Computed values

At the r2SCAN+rVV10 level, samarium nickel arsenide (Sm6Ni15As10) in P63/m shows a resistivity scaling figure of merit ρ_0 × λ of 27.7 10⁻¹⁶ Ω m², a resistivity × electron MFP, best axis of 13.9 10⁻¹⁶ Ω m², a (ρλ)_max (worst axis) of 55.2 10⁻¹⁶ Ω m², a signed spin polarisation of the current (majority +, minority −) of 0.00 % and a ratio of the highest to the intermediate plasma energy ħω_p of 2.3.
At the DFT-PBEsol level, W6Mo4Tc3Al in P4/mmm shows a resistivity scaling figure of merit ρ_0 × λ of 14.2 10⁻¹⁶ Ω m², a resistivity × electron MFP, best axis of 11.2 10⁻¹⁶ Ω m², a (ρλ)_max (worst axis) of 30.7 10⁻¹⁶ Ω m² and a signed spin polarisation of the current (majority +, minority −) of 0.00 %.
At the DFT-PBEsol level, magnesium zinc aluminum germanide (MgZn2Al2Ge2) in P-3m1 shows a resistivity scaling figure of merit ρ_0 × λ of 27.0 10⁻¹⁶ Ω m², a resistivity × electron MFP, best axis of 20.4 10⁻¹⁶ Ω m², a (ρλ)_max (worst axis) of 77.4 10⁻¹⁶ Ω m² and a signed spin polarisation of the current (majority +, minority −) of 0.00 %.
At the DFT (r2SCAN) level, spinel Ti2LiO4 in Fd-3m shows a resistivity scaling figure of merit ρ_0 × λ of 27.5 10⁻¹⁶ Ω m², a resistivity × electron MFP, best axis of 27.5 10⁻¹⁶ Ω m², a (ρλ)_max (worst axis) of 27.5 10⁻¹⁶ Ω m² and a signed spin polarisation of the current (majority +, minority −) of 7 %.
According to DFT (r2SCAN), Ta14Zn19Te18S4 in P-4m2 has a resistivity scaling figure of merit ρ_0 × λ of 73.7 10⁻¹⁶ Ω m², a resistivity × electron MFP, best axis of 49.2 10⁻¹⁶ Ω m² and a signed spin polarisation of the current (majority +, minority −) of 0.00 %.
According to DFT (r2SCAN), intermetallic PtAuInBi in P-6m2 has a resistivity scaling figure of merit ρ_0 × λ of 14.2 10⁻¹⁶ Ω m², a resistivity × electron MFP, best axis of 11.3 10⁻¹⁶ Ω m², a (ρλ)_max (worst axis) of 29.4 10⁻¹⁶ Ω m² and a signed spin polarisation of the current (majority +, minority −) of 0.00 %.
According to DFT (r2SCAN), Heusler AlPt2Sc has a resistivity scaling figure of merit ρ_0 × λ of 9.3 10⁻¹⁶ Ω m², a resistivity × electron MFP, best axis of 9.3 10⁻¹⁶ Ω m², a (ρλ)_max (worst axis) of 9.3 10⁻¹⁶ Ω m² and a signed spin polarisation of the current (majority +, minority −) of 0.00 %.
At the DFT-PBEsol level, hafnium zirconium carbide (Hf3Zr2C2) in P3m1 shows a resistivity scaling figure of merit ρ_0 × λ of 23.6 10⁻¹⁶ Ω m², a resistivity × electron MFP, best axis of 16.7 10⁻¹⁶ Ω m², a (ρλ)_max (worst axis) of 137.6 10⁻¹⁶ Ω m², a signed spin polarisation of the current (majority +, minority −) of 0.00 % and an ω_p,mid/ω_p,min of 3.3.
According to DFT (r2SCAN), Al3Hf4SiC7 in P3m1 has a resistivity scaling figure of merit ρ_0 × λ of 45.0 10⁻¹⁶ Ω m², a resistivity × electron MFP, best axis of 30.1 10⁻¹⁶ Ω m² and a signed spin polarisation of the current (majority +, minority −) of 0.00 %.
At the DFT (r2SCAN) level, Mg3AlHfTi3N8 in R-3m shows a resistivity scaling figure of merit ρ_0 × λ of 24.3 10⁻¹⁶ Ω m², a resistivity × electron MFP, best axis of 24.1 10⁻¹⁶ Ω m², a (ρλ)_max (worst axis) of 24.8 10⁻¹⁶ Ω m² and a signed spin polarisation of the current (majority +, minority −) of 0.00 %.
According to DFT (r2SCAN), intermetallic Li3NiIr5Zn in Cm has a resistivity scaling figure of merit ρ_0 × λ of 13.2 10⁻¹⁶ Ω m², a resistivity × electron MFP, best axis of 7.0 10⁻¹⁶ Ω m², a (ρλ)_max (worst axis) of 65.2 10⁻¹⁶ Ω m² and a signed spin polarisation of the current (majority +, minority −) of 0.00 %.
According to DFT (r2SCAN), intermetallic FeZn3 in R-3m has a resistivity scaling figure of merit ρ_0 × λ of 26.5 10⁻¹⁶ Ω m², a resistivity × electron MFP, best axis of 24.3 10⁻¹⁶ Ω m², a (ρλ)_max (worst axis) of 32.5 10⁻¹⁶ Ω m² and a signed spin polarisation of the current (majority +, minority −) of 33 %.